Computed values

T′-phase La2CuO4, Na replacing La, 1 in 10 by r2SCAN => substitution energy 9.13 eV